Calculated properties

Formula	Space group	Case	Functional	Result
Pt10As3Te17	P-1	no spin	r2SCAN meta-GGA	ρ_calc 9.67 g/cc; crystal binding energy relative to isolated atoms 3.87 eV/atom; DOS(EF) 0.23 per eV per atom
pyrochlore Lu2Ge2O7	Fd-3m	-	r2SCAN meta-GGA	ρ_calc 8.53 g/cc; energy relative to competing phases -41 meV atom⁻¹; crystal binding energy relative to isolated atoms 6.14 eV/atom
ZrTi3N4	Cmmm	-	r2SCAN meta-GGA	ρ_calc 5.94 g/cc; energy relative to competing phases 53 meV atom⁻¹; crystal binding energy relative to isolated atoms 6.75 eV/atom; DOS(EF) 0.42 per eV per atom
BaAu2SiSe4	I222	-	r2SCAN+rVV10	ρ_calc 6.74 g/cc; energy relative to competing phases 26 meV atom⁻¹; crystal binding energy relative to isolated atoms 4.03 eV/atom
SrNdAlGeO6	C2/c	-	r2SCAN meta-GGA	ρ_calc 6.56 g/cc; energy relative to competing phases 23 meV atom⁻¹
Sc3Ti3N5	Pmmm	-	r2SCAN meta-GGA	ρ_calc 4.64 g/cc; energy relative to competing phases 64 meV atom⁻¹; crystal binding energy relative to isolated atoms 6.44 eV/atom; DOS(EF) 0.40 per eV per atom
MgNiIr	Imma	-	DFT (PBEsol)	ρ_calc 10.61 g/cc; energy relative to competing phases 18 meV atom⁻¹; DOS(EF) 0.74 per eV per atom
BiSb3Te6	R3m	-	r2SCAN+rVV10	ρ_calc 6.62 g/cc; energy relative to competing phases -4 meV atom⁻¹; crystal binding energy relative to isolated atoms 2.74 eV/atom